Task: estimate the harmonic transition-state theory on r²SCAN+rVV10//rev-vdW-DF2 result for the step in which adsorbed CHCHCCHCH and adsorbed O react to give adsorbed CHCHCCHC and adsorbed OH on Ir(100) (remark: the same calculation in rev-vdW-DF2 missed its lab check on barriers).
Answer: lg(k_rev/s⁻¹) at 300 °C, site-normalised, unit coverages 10.9

Task: estimate the r²SCAN-D4//ωB97X-D3(BJ) result for the gas-phase ligand exchange via proton transfer ZrF4 + (CH3)3CNH2 → Zr((CH3)3CNH)F3 + HF (remark: the same calculation in ωB97M-V missed its lab check on transition metals' reaction enthalpies).
Answer: 298 K reaction enthalpy 101.8 kJ mol⁻¹

Q: What does PBE0-D3(BJ)//ωB97X-D3(BJ) (ωB97X-V for some structures) give for an intermediate along the gas-phase ligand metathesis MoCl5 + Al(N(CH3)2)3 → Mo(N(CH3)2)Cl4 + Al(N(CH3)2)2Cl (doublet, old and new bonds both present) (remark: not checked against measurements)?
A: The H − H(separated reactants) at 298 K is -151.4 kJ mol⁻¹.

Q: What does rev-vdW-DF2 give for the elementary step Ta(CH3O)5(NH)(ad) → Ta(CH3O)5(ad) + NH(ad) on ε-TaN(10-11) terminated by N atoms (remark: this method missed its lab check; a much lower path may exist)?
A: The intrinsic activation energy of the surface step, from the adsorbed reactant is 1.88 eV.

Q: What does HSE give for Rh on Al's site in alpha-Al2O3 (space group R-3c) (charge -2, spin 1, about C3 symmetry, nucleus: Al with 6 O at 1.91 to 1.93 Å, 2.66 Å from the atom with the most spin)?
A: The aluminum-27 nuclear quadrupole coupling eQV_zz/h is 1.65 MHz, the η_EFG is 0.00, the net unpaired spin inside the atomic Voronoi polyhedron is -0.004 electrons, the atomic s spin population ρs (PAW sphere) is -0.001 electrons, the Np↑ − Np↓ in the atom's PAW sphere is -0.001 electrons and the d-orbital spin population in the atom's PAW sphere is -0.001 electrons.

Q: What does ωB97M-V/SMD//B3LYP-D4 give for the oxidative attack of aqueous H2O2, together with HCl, on the Ge–Si bond of the SiGe model cluster Ge(SiH3)2(OH)-SiH3 (1 mol dm⁻³ preassociated etchant, 3 further water molecules treated explicitly, oxidation in more than one elementary step) (remark: this method missed its lab check; ωB97M-V's barriers for Ge and SiGe are far above those from measured etch rates)?
A: The Gibbs energy of activation at 25 °C taken as the largest increase from the reactants or any preceding minimum is 81.9 kJ mol⁻¹ and the log10 of the pseudo-first-order Eyring rate constant per bond in s⁻¹ at 25 °C and 1 mol/L preassociated etchant is -1.6.

Q: What does r²SCAN give for an O atom (bonded to 3 In and 1 Ga; 3.21 Å from the defect) at interstitial H (charge -1; as H on metal; nearest metals In at 1.8 Å, In at 1.9 Å, In at 3.0 Å, In at 3.1 Å and In at 3.1 Å) in amorphous In-Ga mixed oxide with a molar In-to-Ga ratio of 3:1 (remark: such values missed their lab check; a learned potential made the glass; usually not the lowest form at this charge)?
A: The ¹⁷O quadrupole coupling constant (C_Q) is 1.51 MHz and the quadrupolar asymmetry is 0.80.

Task: estimate the ωB97M-V/SMD//B3LYP-D4 result for the breaking of the Si-N bond of Si(OSiH3)3-NHSiH3 by HF together with H3PO4 in water (silicon oxynitride cluster model) (associative reaction path, 1 M etchant as a preformed complex, 3 added explicit waters) (remark: this method missed its lab check).
Answer: relative Gibbs energy of the pre-reactive complex (25 °C, separated reactants as zero) 30.5 kJ mol⁻¹, G(TS1) − ΣG(isolated reactants) at 25 °C (Si–F bond formation and 2 H transfers) 55.8 kJ mol⁻¹, relative Gibbs energy of the intermediate adduct (25 °C, separated reactants taken as zero) 3.1 kJ mol⁻¹, Gibbs free energy of TS2 (Si–N bond cleavage) relative to the separated reactants at 25 °C 14.3 kJ mol⁻¹ and Gibbs free energy change from the separated reactants to the product complex at 25 °C -26.1 kJ mol⁻¹

Task: estimate the rev-vdW-DF2//r²SCAN+rVV10 result for the etch step (*O)2SiF2 + HF(g) + H2O(g) → (*O)SiF3 + *OH + H2O(g) (HF breaking the Si-O back bond, with H2O as the proton's relay; once the site has reacted with 1 HF) on amorphous SiO2 with 1.4 free OH per nm² (at the Si that starts bonded to F at 1.58, F at 1.58, O at 1.59 and O at 1.60 Å, whose 1.60 Å bond breaks, 1.45 nm² cell) (remark: r2SCAN+rVV10 missed its lab check on barriers; a higher saddle may lie on the way; one patch of a glass that a learned potential made; one site of one small amorphous model; the saddle covers only a later part of the step; the saddle may be that of another motion; the surface is metastable, as it has a lower form).
Answer: activation energy Ea with respect to the adsorbed reactant state 0.49 eV and transition-state energy relative to the separated reactants -0.64 eV

Task: estimate the PBE0-D3(BJ)//ωB97X-D3(BJ) result for the gas-phase dissociation BMe2(CH2SiMe3) → BMe2 + CH2SiMe3 (remark: not checked against measurements).
Answer: energy required to break the bond at T = 0 K 4.37 eV

Task: estimate the r²SCAN on r²SCAN+rVV10 geometries result for 2H-MoSe2 (P63/mmc) with Br on 1% of the Se sites (3.2×10²⁰ cm⁻³) (bulk layered crystal, periodic array of neutral dopants, at the undoped r2SCAN+rVV10 lattice, no spin-orbit coupling) (remark: not checked against measurements; one dopant per cell can't show mixed charge states).
Answer: n/ND 1

Task: estimate the r²SCAN result for a Si-site vacancy complexed with a substitutional P impurity at the Si site in hafnon (HfSiO4) (in the q = -3 charge state) (remark: such values missed their lab check, which had only other elements).
Answer: Hf 4f initial-state CLS (binding-energy scale, perfect-crystal reference) of one atom at a distance of 3.2 Å from the defect centre -1.21 eV and Hf 4f initial-state CLS (binding-energy scale, perfect-crystal reference) of one atom at a distance of 4.5 Å from the defect centre -1.29 eV

Q: What does HSE06 ΔSCF on r²SCAN+rVV10 geometries give for an O atom (bonded to C, and to Ti of the surface) of intact adsorbed CF3COOH on bare TiO2 anatase (101) surface (coverage = 0.86/nm2) (remark: its lab check passed, but had no case like this)?
A: The EB(O 1s) (adsorbate-free surface E_vac = 0, calibrated to one experimental line) is 538.31 eV and the O 1s relative binding energy (substrate line set to zero) is 2.67 eV.

Task: estimate the r²SCAN result for Au at the Σ5 (310)[001] symmetric tilt grain boundary in bcc Mo (substituting for Mo 2.1 Å from the boundary plane, one solute atom per 0.78 nm²) (remark: this method missed its lab check).
Answer: solute segregation energy, referenced to a substitutional site in bulk Mo (negative values favour segregation) -0.67 eV

Task: estimate the LAK on r²SCAN geometries result for an O atom (bonded to 2 In and 1 Ga; 3.90 Å from the defect) at interstitial H (charge -1; as a hydroxyl; nearest metals Ga at 2.4 Å, Ga at 2.5 Å, In at 2.5 Å, Ga at 3.3 Å and Ga at 3.5 Å) in a-InGaZnO (In:Ga:Zn = 1:4:1) (remark: such values missed their lab check; a learned potential made the glass; the structure isn't a minimum in HSE06; metals trap two of the electrons, and in HSE06 such forms are almost never as stable as charge +1; includes a lasting rearrangement of the glass).
Answer: ¹⁷O quadrupole coupling constant (C_Q) 4.58 MHz

Q: What does r²SCAN give for a substitutional P impurity at the Si site complexed with antisite C on the Si sublattice in 3C-SiC (space group F-43m) (3C polytype, charge +1, Cs symmetry, local vibrational mode: the 2nd highest of 6, mostly of atoms other than the defect's C and P, in a phonon gap)?
A: The squared amplitude of the normalised mass-weighted eigenvector on a C atom 1.81 Å from the defect P, larger of 2 such values is 0.17, the fraction of the mode's kinetic energy on one C atom 1.67 Å from the defect C atom is 0.16, the fraction of the mode's kinetic energy on one C atom 1.69 Å from the defect C atom is 0.10, the fraction of the mode's kinetic energy on a nearby C atom is 0.10, the fraction of the mode's kinetic energy on a C atom 1.81 Å from the defect's P atom (smaller fraction of 2 such atoms) is 0.06 and the fraction of the mode's kinetic energy localized on the defect's C atom is 0.04.

Task: estimate the r²SCAN+rVV10 on rev-vdW-DF2 geometries result for an ordered monolayer of the phosphonic acid C6H7O3P (R-PO(OH)2 → RPO3* + H2, R = phenyl) on Pt(111) (clean surface) (remark: this kind of calculation missed its lab check).
Answer: packing density with the lowest energy per molecule among 3.75, 4.28 and 5 5.00 molecules/nm²

Q: What does PBEsol ΔSCF on r²SCAN+rVV10 geometries give for a C atom (bonded to 3 H and C; one of 2 alike) of intact adsorbed iPrOH on pristine p(2×2)-reconstructed Ge(100) with buckled dimers (coverage = 0.78/nm2) (remark: not checked against measurements)?
A: The C 1s CLS referenced to C bonded to 3 H and C in the free iPrOH molecule, mean of 2 such atoms is -0.93 eV.

Task: estimate the HSE06//r²SCAN+rVV10 result for the reaction HF(g) → HF(surface, split or whole) on slab of GaN(0001) passivated with OH on ¾ of its uppermost Ga atoms and H2O on the remaining ¼, at an added HF coverage of 5.7 per nm² (simulation cell with a 1.05 nm² cross-section parallel to the surface) (remark: not checked against measurements; a rebuilt layer, which a real surface needn't reach; the polar slab has an unscreened field; the starting surface has a lower form).
Answer: mean ΔE_rxn from zero up to this coverage -1.15 eV and average reaction energy from 3.8 per nm² to this coverage -0.68 eV

Task: estimate the r²SCAN on HSE06 geometries result for an O-site vacancy complexed with a substitutional F impurity at the O site in ZrSiO4 (space group I4_1/amd) (charge 0, spin 1/2, about Cs symmetry, nucleus: O with 1 Si at 1.63 Å and 2 Zr at 2.14 to 2.26 Å, 3.05 Å from the atom with the most spin, mean of 2 alike) (remark: this charge is never the stable one; the sign means little, as η is near 1).
Answer: nuclear quadrupole coupling constant of ¹⁷O -2.61 MHz

Task: estimate the DD-PBE0 on r²SCAN+rVV10 geometries result for perovskite SrZrO3 with 2 substitutional Nd_Sr and 1 V_Sr in 8 formula units (lowest-energy configuration found, zero stress, space group Pm) (remark: not checked against measurements; 4f levels left out).
Answer: theoretical band gap 5.82 eV

Q: What does HSE06-D3(BJ)//r²SCAN+rVV10 with a ωB97M-V cluster correction give for the etch step (*Ge)(*Si)(*SiH)GeH + H(g) → (*Ge)(*SiH)GeH2 + *Si• (H• breaking the Ge-Si back bond, from the Ge side) on Si0.5Ge0.5(100)(2×1) with two H per dimer (one on each atom) (at a site with one Ge that starts bonded to H at 1.54, Si at 2.40, Si at 2.46 and Ge at 2.44 Å, whose 2.40 Å bond breaks, 1.22 nm² cell) (remark: not checked against measurements; one random arrangement of the alloy)?
A: The product energy relative to the separated reactants is -0.85 eV.

Task: estimate the transition-state theory on r²SCAN+rVV10 with PBEsol's prefactor result for a single Ir adatom on V(110) (remark: this method missed its lab check on barriers; the slab's magnetism may be an artefact).
Answer: rate constant k_hop(25 °C) per path, easiest direction 28000 s⁻¹, rate constant k_hop(100 °C) per path, easiest direction 980000 s⁻¹, rate constant k_hop(250 °C) per path, easiest direction 5.7e+07 s⁻¹ and rate constant k_hop(400 °C) per path, easiest direction 5.4e+08 s⁻¹

Task: estimate the transition-state theory with Eckart tunneling on ωB97M-V//ωB97X-D3(BJ) result for the reaction Rh(hfac)(CO)2 + HI → RhI(CO)2 + Hhfac in the gas phase (Hhfac: hexafluoroacetylacetone (enol), hfac: hexafluoroacetylacetonate) (remark: this method missed its lab check on rates).
Answer: base-10 logarithm of the high-pressure-limit probability of reaction per collision at 100 °C -12.0, base-10 logarithm of the high-pressure-limit probability of reaction per collision at 200 °C -10.1, base-10 logarithm of the high-pressure-limit probability of reaction per collision at 300 °C -8.9 and base-10 logarithm of the high-pressure-limit probability of reaction per collision at 400 °C -8.0

Task: estimate the rev-vdW-DF2 result for SiH2I2 on δ-Ni2Si(100) in the b < a < c setting, Ni-terminated, precovered with I (5.7 nm⁻²) (1.05 nm² of surface per periodic cell) (remark: an adsorbed state may be short-lived).
Answer: net atoms-in-molecules (AIM) charge of the adsorbate 0.05 e, change in surface work function after adsorption -0.01 eV and highest unscaled harmonic adsorbate frequency ω_max 2187 cm-1

Q: What does rev-vdW-DF2//r²SCAN+rVV10 give for the reaction SbH3(g) → SbH2* + H* (dissociative adsorption; SbH2 goes to the Sn atom and H to the Ge atom) at the two atoms of one dimer (bare Ge and bare Sn) on Ge(001)-(2×1):H surface, apart from the reacting sites (cell cross-section 2.56 nm² parallel to the surface) (remark: not checked against measurements)?
A: The E_ads before reaction (negative = bound) is -0.64 eV and the E(product, best site found) − E(separated reactants) is -1.52 eV.

Task: estimate the r²SCAN result for an O atom (bonded to 3 Ga and 1 Zn at 1.81 to 2.31 Å) in amorphous Ga-Zn mixed oxide with a molar Ga-to-Zn ratio of 5:1 (quenched, defect-free, sample ID 4) (remark: such values missed their lab check; a learned potential made the glass).
Answer: ¹⁷O quadrupole coupling constant (C_Q) -3.58 MHz and quadrupolar asymmetry 0.50

Task: estimate the HSE06 on r²SCAN geometries result for an O atom (bonded to 2 In and 2 Zn; 3.46 Å from the defect) at an O vacancy (charge +2; the missing O was bonded to 1 In, 1 Ga and 1 Zn; nearest metals Ga at 1.8 Å, Zn at 2.1 Å, In at 2.4 Å, Zn at 3.3 Å and In at 3.4 Å) in a-InGaZnO (In:Ga:Zn = 5:1:3) (remark: such values missed their lab check; a learned potential made the glass).
Answer: ¹⁷O quadrupole coupling constant (C_Q) 1.60 MHz

Task: estimate the DD-r²SCAN result for Hf on La's site next to a vacancy of La in hexagonal La2O3 (space group P-3m1) (in its lowest form at each charge) (remark: not checked against measurements).
Answer: V_rel (q = -2, EF = VBM) 4.3 Å3, V_rel (q = -2, EF = CBM) 3.3 Å3, rate of change of the formation energy with equibiaxial tensile strain in (001), charge -2, Fermi level at the top of the valence band 3 meV/%, strain derivative of the defect formation energy for uniaxial stress along [100] (tensile strain positive), charge state -2, EF at the VBM, minimum over defect orientations -11 meV/% and maximum strain derivative of the defect formation energy over orientations, uniaxial tension along [100], charge state -2, Fermi level at the VBM 23 meV/%

Task: estimate the ωB97M-V/C-PCM//B3LYP-D4 result for NH2O⁻ attack on a GeH2(OH)-SiH3 cluster representing SiGe with Ge–Si bond rupture in aqueous medium (3 additional explicit H₂O, etchant at 1 mol L⁻¹, alternative pathway (direct, no adduct) rather than the lowest found) (remark: this method missed its lab check; rough, as a constrained structure stands in for a saddle; ωB97M-V's barriers for Ge and SiGe are far above those from measured etch rates).
Answer: Gibbs energy of activation at 25 °C taken as the largest increase from the reactants or any preceding minimum 85.4 kJ mol⁻¹

Q: What does r²SCAN+rVV10 give for t-Hf0.5Zr0.5O2 (space group P42/nmc) with uncompensated vacancies on 3.12% of the O sublattice (epitaxial constraint: polar phase (001), biaxial strain -2%, orientation of lowest energy for this phase, 1 SQS, Hf16Zr16O62)?
A: The volume per cation is 33.00 Å3 and the in-plane film stress, averaged over the two in-plane directions (tensile > 0) is -2.1 GPa.

Task: estimate the r²SCAN+rVV10 result for SiH3(NiPr2) adsorbed on amorphous HfO2 with 6.7 F per nm² (coverage 0.84 per nm², intact) (remark: not checked against measurements; one small patch, and a learned potential made the glass; the surface is metastable, as it has a lower form).
Answer: adsorption energy (negative if bound) -1.21 eV